Computed values

orthorhombic Mn3Fe3Ga2 (space group Pmmm), (010) facet; r²SCAN; γ_surf: 1.9 J m-2
tetragonal Na2Ga7Ge (space group P-4m2); r²SCAN; mean atomic volume: 20 Å³/atom